Calculated properties

Mo (space group Im-3m), free-standing 0.67 nm thick (110) film, 3 atomic layers, with 7.1 Cl atoms/nm² adsorbed in an ordered layer on the top face by RPBE on rescaled r2SCAN geometries (remark: this method missed its lab check on elements' work functions) => electron work function W, mean of the top and bottom sides 4.45 eV